| formula | space group | system | theory | remark | result |
|---|---|---|---|---|---|
| Ni₆Cu₇Al | Amm2 | - | DFT-PBEsol | - | a-axis lattice constant 4.099 Å; lattice parameter b 2.533 Å; c 29.70 Å |
| BaSr₂Pb₂Nb₄O₁₅ | P3m1 | - | MACE-MPA-0 (machine-learned potential) | - | formation energy from the elements -2.7 eV atom⁻¹ |
| TiVSn | I4/mmm | (001) surface, 14.3 Å film | HSE12s | doubtful: it includes the strain energy of another functional's geometry | surface energy γ 1.0 J/m² |
| La2CoNiO6 | R-3 | (11-20) surface, 5.4 Å film | hybrid DFT (HSE06) | - | net spin moment 0.3 Bohr magnetons per atom |
| Ba₂Pt₃Ga | Pmm2 | neutral Ba vacancy (next to 4 Ga and 8 Pt), 24-atom cell | hybrid DFT (HSE06) | - | D(E) averaged from about 0.4 eV below to about 0.4 eV above E_F 0.404 states/eV per atom |
| ScTi₂Ru₃ | P4/mmm | - | PET-MAD-S 1.6 (machine-learned potential) | - | formation energy from the elements -0.8 eV atom⁻¹ |
| Mn4FeNi5 | P4/mmm | (110) surface, 7.7 Å film | DFT-PBEsol | - | net spin moment 2.1 Bohr magnetons per atom |
| MgTiPdIn | P4mm | neutral Mg vacancy, 32-atom cell | DFT-PBEsol | - | D(E) averaged from about 0.4 eV below to about 0.4 eV above E_F 0.809 states/eV per atom |
| AgSnGe2Te4 | P2/m | - | BEEF-vdW | - | calculated bandgap 0.0 eV |
| Ti₂Pt₂CoCu₃ | Pm | - | HSE12s | - | D(E) averaged from about 0.4 eV below to about 0.4 eV above E_F 0.283 states/eV per atom |
| Ag5InSn | C2/c | - | DFT (r2SCAN) | - | a-axis lattice constant 12.27 Å; lattice parameter b 8.009 Å; c 5.548 Å |
| Ga₂Se₂Te | I4₁md | Zr dopant on a Ga site, 1 in 12 | DFT (r2SCAN) | - | net spin magnetisation per cell 1 Bohr magnetons; maximum local spin moment 0.544 Bohr magnetons |
| YNb₃Fe₈ | P3m1 | neutral Nb on the Fe site (next to 6 Fe, 4 Nb and 2 Y), 36-atom cell | DFT (r2SCAN) | - | D(E) averaged from about 0.4 eV below to about 0.4 eV above E_F 0.792 states/eV per atom; degree of spin polarisation around E_F 14.18 %; net spin magnetisation per cell 46.9 Bohr magnetons; maximum local spin moment 2.663 Bohr magnetons |
| ZrV₄W | F4̄3m | neutral Zr vacancy, 24-atom cell | DFT (r2SCAN) | - | mean outward displacement of first-shell atoms from the defect site -0.018 Å; displacement d_max of the most displaced host atom 0.128 Å |
| Sn₃S₄Se₂ | R3 | - | evGW0@r2SCAN | - | calculated bandgap 2.3 eV |
| ZrSc₃Co₈Al₄ | Pm3̄m | - | hybrid DFT (HSE06) | doubtful: the reference from which the result counts may be unsound | ΔH_mix relative to ZrCo₂Al (Pm3̄m) and ScCo₂Al (Pm3̄m) -104.8 meV per atom |